Cu4P3S4 (P-1, no. 2), ε_biax = -0.8% in the (001) plane by r2SCAN meta-GGA → maximum first-shell bond length around copper 2.934 Å, strain along the (001) plane normal 0.779 %
intermetallic Ag3Cu3Pt (Cmcm, no. 63), ε_biax = +1% in the (100) plane by r2SCAN meta-GGA → maximum first-shell bond length around copper 3.118 Å, strain along the (100) plane normal -1.153 %
SrCuSe2 (Cmcm), -1.2% biaxial strain in the (001) plane by r2SCAN meta-GGA → maximum first-shell bond length around copper 2.451 Å, strain along the (001) plane normal 0.560 %
intermetallic BaCu2Bi4 (Cmmm, no. 65), ε_biax = +0.8% in the (010) plane by r²SCAN+D3(BJ) → maximum first-shell bond length around copper 2.548 Å, strain along the (010) plane normal -0.749 %
intermetallic Au9CuAg2 (Cmmm, no. 65), P = 4 GPa by r2SCAN meta-GGA → maximum first-shell bond length around copper 2.831 Å, ΔV/V_0 -2.533 %
intermetallic Cu3InSn3Bi (Pmm2, no. 25) by r2SCAN meta-GGA → maximum first-shell bond length around copper 2.893 Å
eta2-AlCu, ε_biax = +1.5% in the (001) plane by r2SCAN meta-GGA → maximum first-shell bond length around copper 2.714 Å, strain along the (001) plane normal -0.937 %
intermetallic CrCu3 (Pmmn, no. 59), ε_biax = -1% in the (001) plane by DFT (PBEsol) → maximum first-shell bond length around copper 2.629 Å, strain along the (001) plane normal 0.964 %
Pt2NiCu9 (Cmmm), +4.5% biaxial strain in the (001) plane by r2SCAN meta-GGA → maximum first-shell bond length around copper 2.816 Å, strain along the (001) plane normal -7.189 %
intermetallic Cd5Cu (Cmmm, no. 65), P = 2 GPa by r2SCAN meta-GGA → maximum first-shell bond length around copper 3.015 Å, ΔV/V_0 -2.798 %
C12H12Br4CuN2 (P-1, no. 2), ε_biax = -0.8% in the (100) plane by r²SCAN+D3(BJ) → maximum first-shell bond length around copper 2.447 Å
intermetallic Zr2MnCu (Immm, no. 71), ε_biax = +3% in the (001) plane by r2SCAN meta-GGA → maximum first-shell bond length around copper 3.320 Å, strain along the (001) plane normal -2.692 %
RbKCu4Cl4I2 (Pm, no. 6), ε_biax = +1.5% in the (100) plane by HSE06 hybrid DFT → maximum first-shell bond length around copper 2.787 Å, strain along the (100) plane normal -1.900 %
scandium copper oxide (Sc3CuO) (Cmcm, no. 63), P = 3 GPa by r2SCAN meta-GGA → maximum first-shell bond length around copper 2.970 Å, ΔV/V_0 -2.663 %
CuGe2As3 (Cc, no. 9), P = 1 GPa by r2SCAN meta-GGA → maximum first-shell bond length around copper 2.350 Å, ΔV/V_0 -1.325 %
intermetallic AgCuCoSn (Pmmm, no. 47) by r2SCAN meta-GGA → maximum first-shell bond length around copper 2.906 Å